Crystal; Symmetry; System; Theory; Remark; Result
TaPd6Cu5; -; thin film exposing the (010) face, ~12 Å thick ({110} of the parent tetragonal lattice); OFR2; -; calculated band gap 0.00 eV
HfMoN2; P-6m2; W atom occupying a Hf lattice site, W doping level: 25%; HSE06 hybrid DFT; -; density of states within about 0.4 eV of the Fermi level 0.293 states/eV per atom
HfZr3Ta2N6; Cm; neutral Hf-on-Ta antisite (site 1 of 2), 36-atom cell, from the pure elements; HSE06 hybrid DFT; doubtful: it includes the strain energy of another functional's geometry; defect formation energy -1.19 eV
CdSiP2; I-42d; neutral P-on-Si antisite, 40-atom cell; DFT (PBEsol); doubtful; "net spin moment of the cell 0.260 μB; largest spin moment on one atom 0.030 μB"
La2PdO2; I4/mmm; -; DFT (PBEsol); -; energy of formation -2.46 eV/atom
In4P2AsSb; Cm; -; r2SCAN meta-GGA; -; "lattice constant a 28.33 Å; lattice constant b 4.324 Å; lattice constant c 7.499 Å"
zinc metasilicate; Ibam; Cu atom occupying a Si lattice site, substituted fraction x = 1/8; HSE06 hybrid DFT; -; "calculated widest gap near the Fermi level 2.718 eV; calculated gap between filled and empty levels 1.173 eV; net spin moment of the cell 1 μB; largest spin moment on one atom 0.360 μB"
Pt2Sn; I4/mmm; (100) face, 7.8 Å thin film; r2SCAN meta-GGA; -; "mean distance to the nearest neighbour 2.637 Å; distance between the film's outermost nuclei 6.493 Å; shortest distance between two atoms 2.581 Å"